DFT results

We ran rev-vdW-DF2//r2SCAN+rVV10 on MoCl5 adsorbed on a full inhibitor layer of pivalic acid (bound by tBuCOOH + OH* → C5H9O2* + H2O; 2.8 per nm²) on amorphous SiO2 with 4.1 OH per nm² (1.45 nm² cell) (remark: not checked against measurements; one patch of a glass that a learned potential made; the slab has a lower form) and found that its molecular adsorption energy (negative if bound) is -0.76 eV.